bare TiN(100), reaction C4H4N* + H2 → pyrrole + H* at a full inhibitor layer of pyrrole (bound by pyrrole → C4H4N* + ½ H2; 3.9 per nm²), 1.78 nm² cell, gas at 10 Pa
functional: transition-state theory on rev-vdW-DF2//r2SCAN+rVV10
remark: r2SCAN+rVV10 missed its lab check on layers' densities and losses; a lower path may exist; includes a rearrangement of the surface
Arrhenius activation energy of the reaction from the adsorbed state (250 °C): 0.88 eV
log10 of the rate constant of the reaction from the adsorbed state in s⁻¹ (250 °C): 4.0

Si(100)-(2×1), with one NH2 and one H on each dimer, and every NH2 on the same side of the row, reaction Si-H* + HfCp(NMe2)3 → Si-Hf(C5H5)(NMe2)2* + HNMe2 (HfCp(NMe2)3 = (cyclopentadienyl)tris(dimethylamido)hafnium), 1.18 nm² cell
functional: optB88-vdW//r2SCAN+rVV10
remark: r2SCAN+rVV10 missed its lab check on barriers; a lower path may exist
activation barrier (from the adsorbed state): 0.91 eV
transition-state energy (relative to the separated reactants): -0.02 eV

pristine W(110), MoO2Br2 adsorbed on a full inhibitor layer of (dimethylamino)trimethylsilane (bound by SiMe3(NMe2) → SiC5H14N* + ½ H2; 2.0 per nm²), less one molecule per cell,, 1.48 nm² cell
functional: optB88-vdW//r2SCAN+rVV10
remark: not checked against measurements
molecular adsorption energy (negative if bound): -4.72 eV

a-HfO2 slab with 6.7 surface OH per nm², reaction [C2H5O]* + Hf(MeCp)2Me(OMe) → Me* + [C2H5O]Hf(MeCp)2(OMe) (Hf(MeCp)2Me(OMe) = methoxo(methyl)bis(methylcyclopentadienyl)hafnium) at a full inhibitor layer of ethanol (bound by EtOH + OH* → C2H5O* + H2O; 5.9 per nm²), less one molecule per cell,, 1.19 nm² cell, gas at 10 Pa
functional: transition-state theory on HSE06-D3(BJ)//r2SCAN+rVV10
remark: not checked against measurements; from a constrained structure, not a true saddle; one patch of a glass that a learned potential made; with estimated vibrations
log10 of the rate constant of the reaction from the adsorbed state in s⁻¹ (250 °C): -16.7

dried non-crystalline SiO2 featuring exposed, strained Si sites and free OH groups at an areal density of 1.4 nm⁻², reaction Ru(EtCp)2 → RuC14H17* + H* (Ru(EtCp)2 = bis(ethylcyclopentadienyl)ruthenium) at a full inhibitor layer of (dimethylamino)trimethylsilane (bound by SiMe3(NMe2) → SiC3H9* + C2H6N*; 0.7 per nm²), 1.45 nm² cell
functional: optB88-vdW//r2SCAN+rVV10
remark: not checked against measurements; an unconfirmed saddle; one patch of a glass that a learned potential made; the slab has a lower form
transition-state energy (relative to the separated reactants): 0.80 eV
activation barrier (from the adsorbed state): 2.15 eV

pristine Cu(111), reaction [C2H3O2]* + Ru(chd)(CO)3 → [C2H3O2]Ru(chd)(CO)2* + CO (Ru(chd)(CO)3 = tricarbonyl(1,3-cyclohexadiene)ruthenium) at a full inhibitor layer of acetic acid (bound by AcOH → C2H3O2* + ½ H2; 6.7 per nm²), less one molecule per cell,, 1.48 nm² cell
functional: r2SCAN+rVV10
remark: not checked against measurements; an unconfirmed saddle
transition-state energy (relative to the separated reactants): 1.42 eV
activation barrier (from the adsorbed state): 2.10 eV

bare Ru(0001), reaction AlH3(NMe3) → AlH2(NMe3)* + H* (AlH3(NMe3) = trihydrido(trimethylamine)aluminium) at a full inhibitor layer of butanethiol (bound by BuSH → C4H9S* + ½ H2; 5.7 per nm²), less one molecule per cell,, 1.57 nm² cell
functional: optB88-vdW//r2SCAN+rVV10
remark: not checked against measurements; from a constrained structure, not a true saddle; other bonds change too; the top may be a constrained point on the way into the layer
transition-state energy (relative to the separated reactants): -0.31 eV
shift of the transition-state energy by the inhibitor (inhibited less uninhibited surface, each at its best site): 3.46 eV

a-Al2O3 slab with 7.2 surface OH per nm², reaction MoCl5 → MoCl4* + Cl* at a full inhibitor layer of benzoic acid (bound by PhCOOH + OH* → C7H5O2* + H2O; 4.5 per nm²), less one molecule per cell,, 1.11 nm² cell
functional: rev-vdW-DF2//r2SCAN+rVV10
remark: not checked against measurements; a product has no bond to the surface, and might desorb; a surface atom is drawn up, over an unknown barrier; one patch of a glass that a learned potential made; the slab has a lower form
reaction energy (from the separated reactants to the adsorbed products): -0.94 eV